First-principles data

formula & space group & case & method & substitution energy [eV] \\
\hline
hexagonal Ti$_{4}$AuInC$_{2}$ & P$\bar{6}$m2, hexagonal & substitutional Pb impurity at the In site, substitution level 1/4 & DFT (PBEsol) & 0.25 \\
V3Co & Pm-3n & Cr substituting for V, 1 in 24 & DFT (PBEsol) & 0.34 \\